r2SCAN+SOC run on CHf2Zn [P63/mmc], point defect P_C, substitution level 1/8 (remark: doubtful: it includes the strain energy of another functional's geometry) finished: substitutional energy = 0.64 eV
HSE06 run on copper selenophosphate [Pmn21], point defect Fe_Cu (site 2 of 2), substitution level 1/12 finished: substitutional energy = 0.29 eV
MACE-MPA-0 (machine-learned potential) run on Ga4La2SnZn3 [C222], point defect Al_Ga (site 2 of 3), substitution level 1/12 finished: substitutional energy = 0.16 eV
HSE06 run on ordered Si3.5Ge2.5C [C2], point defect Sn_Si (site 4 of 4), substitution level 1/21 finished: substitutional energy = 0.62 eV